Computed values

When trigonal CMo₂ [P3̄m1, trigonal] (under biaxial strain of -1.5% in the (101̄0) plane) is calculated with DFT-HSE06, the density of states within about 0.2 eV of the Fermi energy is 0.367 states/eV per atom, the average Fermi velocity is 7.894 10⁵ m/s, the E_strain is 11.60 meV atom⁻¹ and the mean biaxial stress (tension positive) is -10.28 GPa. When Ba3Si5 [P-62m] (on the lattice of Sr3Si5) is calculated with DFT-PBEsol, the density of states within about 0.2 eV of the Fermi energy is 0.351 states/eV per atom. We ran HSEsol on cubic CaLaAuGa [F4̄3m, cubic] and found that its density of states within about 0.2 eV of the Fermi energy is 0.509 states/eV per atom, its average Fermi velocity is 5.885 10⁵ m/s, its polycrystalline shear modulus in the Voigt-Reuss-Hill approximation is 24.89 GPa, its isotropic Young's modulus in the Voigt–Reuss–Hill (VRH) scheme is 65.55 GPa, its C11 is 79.83 GPa and its C12 is 49.65 GPa. We ran r²SCAN+rVV10 on rhombohedral Co₃PtGeSi₃ [R3, rhombohedral] and found that its density of states within about 0.2 eV of the Fermi energy is 0.438 states/eV per atom. We ran DFT-r2SCAN on orthorhombic SrPAs [Cmcm, orthorhombic] (remark: doubtful) and found that its density of states within about 0.2 eV of the Fermi energy is 0.259 states/eV per atom. When trigonal La₃Sb₂Te [P3̄m1, trigonal] is calculated with DFT-HSE06, the density of states within about 0.2 eV of the Fermi energy is 0.304 states/eV per atom. We ran DFT (LDA) on MnP-type PdSi [Pnma, orthorhombic] (-1.2% [001] uniaxial strain) and found that its density of states within about 0.2 eV of the Fermi energy is 0.280 states/eV per atom. When orthorhombic Cr₄N [Cmmm, orthorhombic] is calculated with mBEEF, the density of states within about 0.2 eV of the Fermi energy is 1.109 states/eV per atom. We ran DFT-HSE06 on hexagonal Ti₅In [P6̄2m, hexagonal] (under biaxial strain of +1% in the (0001) plane) and found that its density of states within about 0.2 eV of the Fermi energy is 0.565 states/eV per atom, its E_strain is 2.817 meV atom⁻¹ and its mean biaxial stress (tension positive) is 2.514 GPa. When Ta2Ge [I4/mcm] (on the lattice of Hf2Ge) is calculated with DFT (LDA), the density of states within about 0.2 eV of the Fermi energy is 0.691 states/eV per atom. When rhombohedral CuZr₂N [R3̄m, rhombohedral] is calculated with DFT (LDA), the density of states within about 0.2 eV of the Fermi energy is 0.388 states/eV per atom and the average Fermi velocity is 3.901 10⁵ m/s. When orthorhombic TiNb₅ [Cmmm, orthorhombic] (external pressure of 7.5 GPa) is calculated with r²SCAN+SOC, the density of states within about 0.2 eV of the Fermi energy is 1.415 states/eV per atom. We ran DFT-PBEsol on tetragonal LaSc₂In₃ [P4/mmm, tetragonal] (fixed LaY₂In₃ cell) and found that its density of states within about 0.2 eV of the Fermi energy is 0.727 states/eV per atom. We ran DFT-r2SCAN on rhombohedral GaAl₂Ge [R3m, rhombohedral] and found that its density of states within about 0.2 eV of the Fermi energy is 0.237 states/eV per atom, its average Fermi velocity is 11.14 10⁵ m/s, its direction-averaged Drude plasma frequency is 6.722 eV, its unscreened plasma energy in the basal plane is 6.911 eV, its c-axis Drude plasma frequency is 6.327 eV and its ρ0λ averaged over transport directions is 13.37 10⁻¹⁶ Ω m². When tetragonal LaPdMnGe₂ [I4̄m2, tetragonal] is calculated with DFT (LDA), the density of states within about 0.2 eV of the Fermi energy is 0.582 states/eV per atom, the spin polarization near the Fermi level is -4.20 % and the maximum site-projected spin moment is 3.302 μ_B. When orthorhombic NiCu₂Sn [Amm2, orthorhombic] (fixed AgCu₂Sn cell) is calculated with DFT-r2SCAN, the density of states within about 0.2 eV of the Fermi energy is 0.532 states/eV per atom.